{"compound": "TiPt2Cu(110)", "space_group": "I4/mmm, #139", "method": "r²SCAN+rVV10", "surface formation energy [J/m^2]": 2.79}
{"compound": "W2N3(130)", "space_group": "Cm, #8", "method": "r²SCAN+rVV10", "surface formation energy [J/m^2]": 2.93}
{"compound": "TiAs2O7", "space_group": "C2/c", "system": "(010) surface", "method": "r²SCAN", "surface formation energy [J/m^2]": 0.82}
{"compound": "rhombohedral K2Sn2O3(0001)", "space_group": "R-3m, #166", "method": "r²SCAN+rVV10", "remark": "may be polar", "surface formation energy [J/m^2]": 0.61}